First-principles data

According to SevenNet-l3i5 (machine-learned potential), tetragonal Zn4FeSc5 (P4/mmm) has a lowest q = 0 optical phonon frequency ν_opt (minus sign if imaginary) of 22.59 cm⁻¹.